First-principles data

formula, case, functional, result
the third transition state in the aqueous cleavage of the Si-N bond of Si(OSiH3)3-NHSiH3 (a cluster model of silicon oxynitride) by OH⁻, "3 further explicit waters, etchant at 1 mol/L, associative path; at this point: Si-N breaks and H transfer", ωB97M-V/SMD//B3LYP-D4, Si–N(leaving group) Wiberg bond index 0.34; IAO charge on the central Si atom 1.81 e; IAO charge on the leaving N -0.94 e
transition state in the aqueous cleavage of the Si-N bond of Si(OH)2-NH in the ring Si(OH)2NH(SiH2NH)2 (a cluster model of silicon nitride) by water, "3 further explicit waters, in pure water, direct path with no adduct; at this point: Si-O forms, Si-N breaks and 3 H transfers", ωB97M-V/SMD//B3LYP-D4, Si–N(leaving group) Wiberg bond index 0.18; IAO charge on the central Si atom 1.81 e; IAO charge on the leaving N -0.98 e; Wiberg bond index (WBI) for the incipient Si–O bond 0.42
first-formed intermediate en route to Si-N bond rupture when HF attacks Si(NH2)2F-NHSiH3 (a cluster representing silicon nitride) in water, "6 further explicit waters, etchant at 1 mol/L, associative path; at this point: adduct", ωB97M-V/SMD//B3LYP-D4, Si–N(leaving group) Wiberg bond index 0.79; IAO charge on the central Si atom 1.86 e; IAO charge on the leaving N -1.18 e
second transition state in the aqueous cleavage of the Si-N bond of Si(OSiH3)2(NH2)-NHSiH3 (a cluster model of silicon oxynitride) by H3PO4, "3 further explicit waters, etchant at 1 mol/L, associative path; at this point: 2 H transfers", ωB97M-V/SMD//B3LYP-D4, Si–N(leaving group) Wiberg bond index 0.64; IAO charge on the central Si atom 1.82 e; IAO charge on the leaving N -1.07 e
the third intermediate in the aqueous cleavage of the Si-N bond of Si(NH2)2-NH in the ring Si(NH2)2NH(SiH2NH) (a cluster model of silicon nitride) by acid hydrolysis with H3O⁺, "3 further explicit waters, etchant at 1 mol/L, associative path; at this point: adduct", ωB97M-V/SMD//B3LYP-D4, Si–N(leaving group) Wiberg bond index 0.62; IAO charge on the central Si atom 1.74 e; IAO charge on the leaving N -1.18 e; Si-O Wiberg bond order (new bond) 0.76
second transition state in the aqueous cleavage of the Si-N bond of Si(NHSiH3)2(OH)-NHSiH3 (a cluster model of silicon nitride) by two HF, "3 further explicit waters, etchant at 1 mol/L, its parts already together, associative path; at this point: Si-N breaks", ωB97M-V/SMD//B3LYP-D4, Si–N(leaving group) Wiberg bond index 0.14; IAO charge on the central Si atom 1.85 e; IAO charge on the leaving N -1.00 e
second reaction intermediate for Si–N bond cleavage by H2SO4 in the silicon nitride cluster model Si(NHSiH3)3-NH2 in aqueous solution, "3 further explicit waters, etchant at 1 mol/L, its parts already together, associative path; at this point: adduct", ωB97M-V/SMD//B3LYP-D4, Si–N(leaving group) Wiberg bond index 0.45; IAO charge on the central Si atom 1.70 e; IAO charge on the leaving N -0.76 e; Si-O Wiberg bond order (new bond) 0.49
second transition state in the aqueous cleavage of the Si-N bond of Si(NHSiH3)2(OH)-NHSiH3 (a cluster model of silicon nitride) by water (helped by NH4⁺), "3 further explicit waters, etchant at 1 mol/L, associative path; at this point: Si-N breaks", ωB97M-V/SMD//B3LYP-D4, Si–N(leaving group) Wiberg bond index 0.20; IAO charge on the central Si atom 1.79 e; IAO charge on the leaving N -0.98 e
first transition state in the aqueous cleavage of the Si-N bond of Si(OH)3-NHSiH3 (a cluster model of silicon nitride) by F⁻, "3 further explicit waters, etchant at 1 mol/L, associative path; at this point: Si-F forms", ωB97M-V/SMD//B3LYP-D4, Si–N(leaving group) Wiberg bond index 0.72; IAO charge on the central Si atom 1.86 e; IAO charge on the leaving N -1.18 e; Wiberg bond index (WBI) for the incipient Si–F bond 0.21
TS2 for cleavage of the Si–N bond of Si(NH2)2(OH)–NH2 (silicon nitride cluster model) by aqueous H3PO4, "3 further explicit waters, etchant at 1 mol/L, associative path; at this point: Si-N breaks", ωB97M-V/SMD//B3LYP-D4, Si–N(leaving group) Wiberg bond index 0.08; IAO charge on the central Si atom 1.87 e; IAO charge on the leaving N -0.86 e
first transition state in the aqueous cleavage of the Si-N bond of Si(OH)3-NHSiH3 (a cluster model of silicon nitride) by HF2⁻ with NH4⁺, "3 further explicit waters, etchant at 1 mol/L, its parts already together, associative path; at this point: Si-F forms", ωB97M-V/SMD//B3LYP-D4, Si–N(leaving group) Wiberg bond index 0.78; IAO charge on the central Si atom 1.87 e; IAO charge on the leaving N -1.19 e; Wiberg bond index (WBI) for the incipient Si–F bond 0.20
"intermediate 2 of Si(NH2)2(OH)-NH2 + H2O (Si–N scission, H3PO4-assisted, aqueous, silicon nitride cluster model)", "3 further explicit waters, etchant at 1 mol/L, associative path; at this point: adduct", ωB97M-V/SMD//B3LYP-D4, Si–N(leaving group) Wiberg bond index 0.46; IAO charge on the central Si atom 1.80 e; IAO charge on the leaving N -0.77 e
the third transition state in the aqueous cleavage of the Si-N bond of Si(OH)3-NHSiH3 (a cluster model of silicon nitride) by water (helped by acetic acid), "3 further explicit waters, etchant at 1 mol/L, associative path; at this point: Si-N breaks", ωB97M-V/SMD//B3LYP-D4, Si–N(leaving group) Wiberg bond index 0.23; IAO charge on the central Si atom 1.88 e; IAO charge on the leaving N -0.97 e
first intermediate of Si-N bond cleavage by HF2⁻ in the silicon nitride cluster model Si(NH2)(OH)2-NHSiH3 in aqueous solution, "3 further explicit waters, etchant at 1 mol/L, associative path; at this point: adduct", ωB97M-V/SMD//B3LYP-D4, Si–N(leaving group) Wiberg bond index 0.75; IAO charge on the central Si atom 1.85 e; IAO charge on the leaving N -1.19 e; Si-F Wiberg bond order (new bond) 0.48
second transition state in the aqueous cleavage of the Si-N bond of Si(OSi(OH)3)(OH)2-NHSiH3 (a cluster model of nitride with silica on it) by HF, "3 further explicit waters, etchant at 1 mol/L, associative path; at this point: Si-N breaks", ωB97M-V/SMD//B3LYP-D4, Si–N(leaving group) Wiberg bond index 0.19; IAO charge on the central Si atom 1.95 e; IAO charge on the leaving N -0.97 e
"intermediate in the aqueous cleavage of the Si-N bond of SiH-NH at a corner of the cage Si4(NH)6, whose other corners bear H (a cluster model of silicon nitride) by HF2⁻", "3 further explicit waters, etchant at 1 mol/L, associative path; at this point: adduct", ωB97M-V/SMD//B3LYP-D4, Si–N(leaving group) Wiberg bond index 0.34; IAO charge on the central Si atom 1.54 e; IAO charge on the leaving N -0.98 e; Si-F Wiberg bond order (new bond) 0.49
second transition state in the aqueous cleavage of the Si-N bond of SiF2-NH in the ring SiF2NH(SiH2NH)2 (a cluster model of silicon nitride) by HF, "3 further explicit waters, etchant at 1 mol/L, associative path; at this point: 2 H transfers", ωB97M-V/SMD//B3LYP-D4, Si–N(leaving group) Wiberg bond index 0.68; IAO charge on the central Si atom 1.91 e; IAO charge on the leaving N -1.16 e
first intermediate in the aqueous cleavage of the Si-N bond of Si(OSiH3)2(OH)-NHSiH3 (a cluster model of silicon oxynitride) by water (helped by H3PO4), "3 further explicit waters, etchant at 1 mol/L, associative path; at this point: adduct", ωB97M-V/SMD//B3LYP-D4, Si–N(leaving group) Wiberg bond index 0.42; IAO charge on the central Si atom 1.86 e; IAO charge on the leaving N -0.93 e
second intermediate in the aqueous cleavage of the Si-N bond of Si(NH2)3-NHSiH3 (a cluster model of silicon nitride) by water (helped by H2PO4⁻), "3 further explicit waters, etchant at 1 mol/L, associative path; at this point: adduct", ωB97M-V/SMD//B3LYP-D4, Si–N(leaving group) Wiberg bond index 0.77; IAO charge on the central Si atom 1.73 e; IAO charge on the leaving N -1.17 e; Si-O Wiberg bond order (new bond) 0.60
second transition state for cleavage of the Si–N bond in the SiCN cluster model Si(CH3)(NH2)2-NHSiH3 by OH⁻ in water, "3 further explicit waters, etchant at 1 mol/L, associative path; at this point: Si-N breaks and H transfer", ωB97M-V/SMD//B3LYP-D4, Si–N(leaving group) Wiberg bond index 0.41; IAO charge on the central Si atom 1.65 e; IAO charge on the leaving N -1.05 e
fifth transition state in the aqueous cleavage of the Si-N bond of Si(NH2)2F-NHSiH3 (a cluster model of silicon nitride) by H3PO4 with H3O⁺, "3 further explicit waters, etchant at 1 mol/L, its parts already together, associative path; at this point: H transfer", ωB97M-V/SMD//B3LYP-D4, Si–N(leaving group) Wiberg bond index 0.48; IAO charge on the central Si atom 1.81 e; IAO charge on the leaving N -0.92 e
second intermediate in the aqueous cleavage of the Si-N bond of Si(NH2)2F-NHSiH3 (a cluster model of silicon nitride) by water, "1 further explicit water, in pure water, associative path; at this point: adduct", ωB97M-V/SMD//B3LYP-D4, Si–N(leaving group) Wiberg bond index 0.46; IAO charge on the central Si atom 1.82 e; IAO charge on the leaving N -0.96 e; Si-O Wiberg bond order (new bond) 0.80
third intermediate in the aqueous cleavage of the Si-N bond of Si(NH2)2F-NHSiH3 (a cluster model of silicon nitride) by H3PO4, "2 further explicit waters, etchant at 1 mol/L, associative path; at this point: adduct", ωB97M-V/SMD//B3LYP-D4, Si–N(leaving group) Wiberg bond index 0.68; IAO charge on the central Si atom 1.81 e; IAO charge on the leaving N -1.20 e
fourth transition state in the aqueous cleavage of the Si-N bond of Si(NH2)2F-NHSiH3 (a cluster model of silicon nitride) by HF2⁻, "6 further explicit waters, etchant at 1 mol/L, associative path; at this point: Si-N breaks", ωB97M-V/SMD//B3LYP-D4, Si–N(leaving group) Wiberg bond index 0.08; IAO charge on the central Si atom 1.93 e; IAO charge on the leaving N -1.02 e
third intermediate in the aqueous cleavage of the Si-N bond of Si(NH2)3-NHSiF3 (a cluster model of silicon nitride) by HF with H3O⁺, "3 further explicit waters, etchant at 1 mol/L, its parts already together, associative path; at this point: adduct", ωB97M-V/SMD//B3LYP-D4, Si–N(leaving group) Wiberg bond index 0.75; IAO charge on the central Si atom 1.79 e; IAO charge on the leaving N -1.21 e; Si-O Wiberg bond order (new bond) 0.78
the second transition state in the aqueous cleavage of the Si-N bond of Si(NHSiH3)2F-NHSiH3 (a cluster model of silicon nitride) by NH2O⁻, "3 further explicit waters, etchant at 1 mol/L, associative path; at this point: H transfer", ωB97M-V/SMD//B3LYP-D4, Si–N(leaving group) Wiberg bond index 0.50; IAO charge on the central Si atom 1.76 e; IAO charge on the leaving N -1.03 e
first-formed intermediate en route to Si-N bond rupture when H3PO4 attacks Si(NH2)2F-NHSiH3 (a cluster representing silicon nitride) in water, "4 further explicit waters, etchant at 1 mol/L, associative path; at this point: adduct", ωB97M-V/SMD//B3LYP-D4, Si–N(leaving group) Wiberg bond index 0.79; IAO charge on the central Si atom 1.80 e; IAO charge on the leaving N -1.18 e; Si-O Wiberg bond order (new bond) 0.59
second intermediate in the aqueous cleavage of the Si-N bond of Si(NHSiH3)3-NH2 (a cluster model of silicon nitride) by HF with H3PO4, "3 further explicit waters, etchant at 1 mol/L, its parts already together, associative path; at this point: adduct", ωB97M-V/SMD//B3LYP-D4, Si–N(leaving group) Wiberg bond index 0.42; IAO charge on the central Si atom 1.71 e; IAO charge on the leaving N -0.77 e; Si-O Wiberg bond order (new bond) 0.52
third intermediate in the aqueous cleavage of the Si-N bond of Si(NH2)2F-NHSiH3 (a cluster model of silicon nitride) by water (helped by H2SO4), "3 further explicit waters, etchant at 1 mol/L, its parts already together, associative path; at this point: adduct", ωB97M-V/SMD//B3LYP-D4, Si–N(leaving group) Wiberg bond index 0.70; IAO charge on the central Si atom 1.79 e; IAO charge on the leaving N -1.19 e
Si(OH)3-NHSi(CH3)3(aq), "reactant state, dash marks the bond to be attacked", ωB97M-V/SMD//B3LYP-D4, Si–N(leaving group) Wiberg bond index 0.82; IAO charge on the central Si atom 1.90 e; IAO charge on the leaving N -1.20 e; HOMO energy -9.479 eV; orbital energy of the possibly diffuse LUMO 0.678 eV
the third transition state in the aqueous cleavage of the Si-N bond of Si(NHSiH3)2(OH)-NHSiH3 (a cluster model of silicon nitride) by OH⁻, "3 further explicit waters, etchant at 1 mol/L, associative path; at this point: Si-N breaks", ωB97M-V/SMD//B3LYP-D4, Si–N(leaving group) Wiberg bond index 0.25; IAO charge on the central Si atom 1.77 e; IAO charge on the leaving N -0.98 e
intermediate in the aqueous cleavage of the Si-N bond of Si(OH)3-N(SiH3)2 (a cluster model of silicon nitride) by acid hydrolysis with H3O⁺, "3 further explicit waters, etchant at 1 mol/L, associative path; at this point: adduct", ωB97M-V/SMD//B3LYP-D4, Si–N(leaving group) Wiberg bond index 0.43; IAO charge on the central Si atom 1.85 e; IAO charge on the leaving N -1.09 e